DFT results

4H-cadmium(II) iodide, sheet, 1 layer | DFT (LDA) | electron affinity 4.0 eV
indium aluminum nitride (InAlN₂), (11-20) film, about 8 Å thick (on the ordered crystal's own axes), with Sc for the outermost In | DFT-PBEsol | electron affinity 2.7 eV
orthorhombic Cd₃SSeTe (Imm2), (010)-oriented surface, 4.4 Å film | HSE06@PBE | electron affinity 3.6 eV
monoclinic PtSSe (P2₁/m), sheet, 3 layers | rev-vdW-DF2 | electron affinity 4.9 eV
orthorhombic tin silicide (SnSi₅) (Imm2), (010)-oriented surface, 17.8 Å film, hydrogen-capped | DFT-PBE | electron affinity 3.7 eV
InS (P63/mmc), sheet, 2 layers | PBE0@PBE | electron affinity 4.1 eV
HfZrO4 (P21/m), (001) surface, 21.4 Å film | DFT-PBEsol (remark: doubtful: the cells may differ in a second way, such as a distortion that only some of them made, so their differences needn't come from the stated change) | electron affinity 2.1 eV
orthorhombic tin silicide (SnSi) (Pmma), (100)-oriented surface, 6.3 Å film, hydrogen-capped | DFT (LDA) | electron affinity 3.4 eV
tetragonal rubidium copper telluride (RbCuTe) (P4/nmm), (100)-oriented surface, 11.8 Å film | DFT-PBEsol | electron affinity 2.3 eV
rutile titania (P4₂/mnm), (110)-oriented surface, 9.6 Å film | PW91 | electron affinity 5.8 eV; vs expt.: TiO2 (rutile, P42/mnm): electron affinity = 3.9 eV (approximate)
zirconium(IV) sulfide, sheet | DFT-PBEsol | electron affinity 5.3 eV
trigonal gallium aluminum indium nitride (Ga₃AlIn₂N₆) (P31m), (101̄0)-oriented surface, 4.9 Å film | optB88-vdW | electron affinity 4.5 eV